Computed values

θ-Al2O3 in C2/m, N on O's site next to a vacancy of Al, charge -1, spin 1/2, on the Al site with 4 O at a mean 1.77 Å and the O site with 3 Al at a mean 1.79 Å, about C1 symmetry, nucleus: O with 1 N at 1.35 Å and 1 Al at 1.95 Å, 1.35 Å from the atom with the most spin
functional: hybrid DFT (HSE06)
remark: this charge is never the stable one
Fermi contact hyperfine coupling a_iso of ¹⁷O: -35.8 MHz
electron–nuclear dipolar coupling constant T for ¹⁷O (A∥ = A_iso + 2T): -54.8 MHz
quadrupolar coupling constant χ of oxygen-17: -12.2 MHz
electric field gradient asymmetry parameter: 0.63
N↑ − N↓ in the atom's Voronoi cell: 0.308 electrons
net s-electron spin within the atom's projector augmented-wave sphere: 0.006 electrons

monoclinic ZrO2 in P21/c, Ga on Zr's site, charge +1, spin 1, about C1 symmetry, nucleus: O with 1 Ga at 2.13 Å and 2 Zr at 2.28 to 2.36 Å, with the most spin
functional: r2SCAN on HSE06 geometries
remark: a lower, rearranged state exists; in a test radical the isotropic part was over 25% off the all-electron value
Fermi contact hyperfine coupling a_iso of ¹⁷O: -47.5 MHz
electron–nuclear dipolar coupling constant T for ¹⁷O (A∥ = A_iso + 2T): -58.8 MHz

ferroelectric orthorhombic hafnium oxide, Ti on the Hf site, charge +1, spin 1/2, about C1 symmetry, nucleus: O with 3 Hf at 2.05 to 2.16 Å, 2.73 Å from the atom with the most spin
functional: r2SCAN on HSE06 geometries
remark: a lower, rearranged state exists; the electron may be partly the host's own; in a test radical the isotropic part was over 25% off the all-electron value
Fermi contact hyperfine coupling a_iso of ¹⁷O: -8.28 MHz
electron–nuclear dipolar coupling constant T for ¹⁷O (A∥ = A_iso + 2T): -8.35 MHz

HfZrO4 (HZO) in Pc, monoclinic, La on the Hf site paired with Ga on the Hf site, polar orthorhombic phase, Hf and Zr in alternate (001) planes, charge -1, spin 1/2, about C1 symmetry, nucleus: O with 1 O at 2.09 Å, 1 Hf at 2.13 Å and 2 Zr at 2.15 to 2.24 Å, with the most spin
functional: hybrid DFT (HSE06)
remark: this charge is never the stable one
Fermi contact hyperfine coupling a_iso of ¹⁷O: -83.3 MHz
electron–nuclear dipolar coupling constant T for ¹⁷O (A∥ = A_iso + 2T): -83.5 MHz
quadrupolar coupling constant χ of oxygen-17: -8.36 MHz
electric field gradient asymmetry parameter: 0.24
N↑ − N↓ in the atom's Voronoi cell: 0.519 electrons
net s-electron spin within the atom's projector augmented-wave sphere: 0.014 electrons